Simulation summary

CaTi4Ir5 [P4/mmm] was studied in r²SCAN, where its formation energy equals -0.85 eV/atom.
Within r²SCAN, SrPdSbO6 [P312] is found to have a formation energy of -1.49 eV/atom.
Within r²SCAN+rVV10, Na3LaU2Se6 [C2/m] is found to have a formation energy of -1.71 eV/atom.
Within r²SCAN, Na6Cl5F [C2/m] is found to have a formation energy of -2.20 eV/atom.
CrCo5Al6 [#65] was studied in r²SCAN, where its formation energy equals -0.45 eV/atom.
SrCa2Zn [#63] was studied in r²SCAN, where its formation energy equals -0.11 eV/atom.
FeNi5Zn4 [#123] was studied in r²SCAN, where its formation energy equals -0.21 eV/atom.
Within r²SCAN, RbAu2F8 [#2] is found to have a formation energy of -1.52 eV/atom.
Ca2NiSi2 [C2/m] was studied in r²SCAN, where its formation energy equals -0.55 eV/atom.
Ti10MnSb5 [#97] was studied in r²SCAN, where its formation energy equals -0.53 eV/atom.
Within r²SCAN, SrMg6Si2 [#123] is found to have a formation energy of -0.19 eV/atom.
Within r²SCAN+rVV10, Rb3NpPu3S8 [#166] is found to have a formation energy of -1.94 eV/atom.